Computed values

Calculations on the point defect Pt<sub>C</sub> in cubic diamond (C) (charge -1, spin 3/2, about Td symmetry, nucleus: C with 4 C at 1.49 to 1.56 Å, 2.59 Å from the atom with the most spin, mean of 12 alike) with r2SCAN on HSE06 geometries (remark: in a test radical the isotropic part was over 25% off the all-electron value) yield a carbon-13 contact hyperfine coupling of -1.82 MHz and a b(¹³C) (where A∥ = a + 2b) of 0.44 MHz.
With PBEsol on HSE06 geometries, we obtain for the (Ti<sub>Si</sub> + N<sub>i</sub>) complex in 4H-SiC [No. 186] (4H polytype, charge +2, spin 1/2, on the quasi-cubic site of Si, about Cs symmetry, nucleus: C with 4 Si at 1.83 to 1.89 Å, 2.69 Å from the atom with the most spin, mean of 2 alike) a carbon-13 contact hyperfine coupling of 10.2 MHz, a b(¹³C) (where A∥ = a + 2b) of 2.16 MHz and a N↑ − N↓ in the atom's Voronoi cell of 0.018 electrons.